According to optB88-vdW//r2SCAN+rVV10, hydridodimethylaluminium adsorbed on a full inhibitor layer of aniline (bound by aniline → C6H6N* + ½ H2; 4.5 per nm²) on bare TiN(100) surface (1.78 nm² of surface per supercell) (remark: not checked against measurements) has an energy change on adsorption of the intact molecule (negative if bound) of -0.60 eV. At the r2SCAN+rVV10 level, the reaction O-H* + HfCl4 → O-HfCl3* + HCl at a full inhibitor layer of dichlorodimethylsilane (bound by SiMe2Cl2 + H* → SiC2H6Cl* + HCl; 3.3 per nm²), less one molecule per cell, on a-HfO₂ with an OH site density of 6.7 sites/nm² (1.19 nm² of surface per supercell) (remark: one patch of a glass that a learned potential made) shows a reacting H···Cl separation at the transition state of 1.33 Å, a reacting Hf···O separation at the transition state of 1.96 Å, a reacting O···H separation at the transition state of 1.78 Å and a reacting Hf···Cl separation at the transition state of 2.80 Å. According to transition-state theory on r2SCAN+rVV10, the reaction [C2H3O2]* + HfCp2Me2 → Me* + [C2H3O2]Hf(C5H5)2Me* (HfCp2Me2 = bis(cyclopentadienyl)dimethylhafnium) at a full inhibitor layer of acetic acid (bound by AcOH → C2H3O2* + ½ H2; 7.6 per nm²) on clean Ru(0001) (1.57 nm² slab cell, gas phase at 10 Pa) (remark: not checked against measurements; from a constrained structure, not a true saddle; the final products' energy is unknown; with estimated vibrations) has a log10 of the site-normalized net reaction rate in s⁻¹ at 150 °C, with competing channels neglected of -51.3, a log10 of the site-normalized net reaction rate in s⁻¹ at 250 °C, with competing channels neglected of -42.2 and a log10 of the site-normalized net reaction rate in s⁻¹ at 350 °C, with competing channels neglected of -35.9. According to transition-state theory on rev-vdW-DF2//r2SCAN+rVV10, MoCl5 adsorbed on a full inhibitor layer of aniline (bound by aniline → C6H6N* + ½ H2; 3.7 per nm²) on clean Cu(110) (1.08 nm² of surface per supercell) (remark: not checked against measurements; each molecule is taken to wait as the bound ion; it binds more strongly between the inhibitors; the adsorbed precursor is ionized, so this holds only at about one per cell; with estimated vibrations) has an Arrhenius E_des for intact molecular desorption at 400 °C of 1.02 eV, a log10 of the first-order rate constant for molecular desorption in s⁻¹ at 250 °C of 7.0, a log10 of the first-order rate constant for molecular desorption in s⁻¹ at 400 °C of 9.2 and a log10 of the first-order rate constant for molecular desorption in s⁻¹ at 550 °C of 10.6. At the r2SCAN+rVV10 level, the reaction [C6H5O]* + Ru(tmm)(CO)3 → [C6H5O]Ru(tmm)(CO)2* + CO (Ru(tmm)(CO)3 = tricarbonyl(trimethylenemethane)ruthenium) at a full inhibitor layer of phenol (bound by phenol + OH* → C6H5O* + H2O; 4.1 per nm²) on amorphous SiO2 with 4.1 OH per nm² (1.45 nm² cell) (remark: not checked against measurements; from a constrained structure, not a true saddle; one patch of a glass that a learned potential made; the slab has a lower form) shows a transition-state energy relative to the separated reactants of 4.01 eV and an Ea from the adsorbed state of 4.56 eV. According to transition-state theory on optB88-vdW//r2SCAN+rVV10, the reaction HfCp(NMe2)3 → Hf(C5H5)(NMe2)2* + NMe2* (HfCp(NMe2)3 = (cyclopentadienyl)tris(dimethylamido)hafnium) at a full inhibitor layer of aniline (bound by aniline → C6H6N* + ½ H2; 2.7 per nm²) on bare W(110) (1.48 nm² cell, gas at 10 Pa) (remark: not checked against measurements; a structure isn't fully relaxed; from a constrained structure, not a true saddle; the final products' energy is unknown; with estimated vibrations) has a log10 of the site-normalized net reaction rate in s⁻¹ at 150 °C, with competing channels neglected of -37.9, a log10 of the site-normalized net reaction rate in s⁻¹ at 250 °C, with competing channels neglected of -32.0 and a log10 of the site-normalized net reaction rate in s⁻¹ at 350 °C, with competing channels neglected of -28.0.